DFT results

O3 adsorbed on bare Ge(100), with buckled dimers (p(2×2)), coverage 0.78 per nm², intact
functional: ωB97M-V//r2SCAN+rVV10
remark: the same calculation in r2SCAN+rVV10 missed its lab check; at best metastable, as a reacted form is lower in r2SCAN+rVV10
E_slab+ads − E_slab − E_ads,free: -4.09 eV

OH-terminated amorphous SiO2 (4.1 OH nm⁻²), reaction MoF6 → MoF5* + F* at a full inhibitor layer of acetylacetone (enol) (bound by Hacac → C5H7O2* + H*; 0.7 per nm²), simulation cell cross-section 1.45 nm²
functional: optB88-vdW//r2SCAN+rVV10
remark: not checked against measurements; a product has no bond to the surface, and might desorb; one patch of a glass that a learned potential made; the slab has a lower form
ΔE_rxn (separated reactants → adsorbed products): -1.23 eV

SiH2_ads on molybdenum (321)
functional: RPBE//rev-vdW-DF2
remark: the same calculation in rev-vdW-DF2 missed its lab check; some starts fell apart, so it may be short-lived
ΔE_form (ref. SiH4(g) and H2(g)): -1.69 eV

OH-terminated amorphous Al2O3 (7.2 OH nm⁻²), reaction MoCl5 → MoCl4* + Cl* at a full inhibitor layer of isopropanol (bound by iPrOH + OH* → C3H7O* + H2O; 3.6 per nm²), less one molecule per cell,, simulation cell cross-section 1.11 nm²
functional: optB88-vdW//r2SCAN+rVV10
remark: not checked against measurements; from a constrained structure, not a true saddle; one patch of a glass that a learned potential made; other bonds change too; the slab has a lower form
ΔE_TS (vs. separated reactants): -1.26 eV
inhibitor-induced shift in transition-state energy (inhibited minus uninhibited surface, each at its best site): 0.32 eV